First-principles data

compound; symmetry; system; theory; remark; result
rock-salt PbSe; Fm-3m; ε_[111] = -1%, uniaxial; WC; -; "E_strained − E_unstrained 0.416 meV/atom; tension-positive uniaxial stress -0.396 GPa"
Ba3 O9 Ti2 Zr1; Cmm2; under biaxial strain of +0.8% in the (100) plane; rigid-ion Morse (force field); doubtful; "E_strained − E_unstrained 1.824 meV/atom; average in-plane stress (tensile positive) 2.685 GPa"
Al1 B1 Sb2; P-4m2; ε_[110] = -1.2%, uniaxial; MACE-MPA-0 (machine-learned potential); -; "E_strained − E_unstrained 0.452 meV/atom; tension-positive uniaxial stress -0.505 GPa"
kappa-Al2O3; -; under biaxial strain of +1.2% in the (010) plane; PET-OMat-S (machine-learned potential); -; "E_strained − E_unstrained 3.015 meV/atom; average in-plane stress (tensile positive) 4.272 GPa"